Calculated properties

Formula & Symmetry & Functional & ΔE_f [eV/atom] \\
\hline
SrCu₂Cd & R3̄m & SCAN & -0.12 \\